Formula  Space group  Method  Remark  Energy of mixing from Sc2In2Ga3N7 and Sc2In2Al3N7 in the Cm structure [meV/atom]
Sc2In2AlGa2N7  Cm  PET-MAD-S 1.6+D3(BJ) (machine-learned potential)  doubtful: the cell and its end members may not have kept one structure  1.906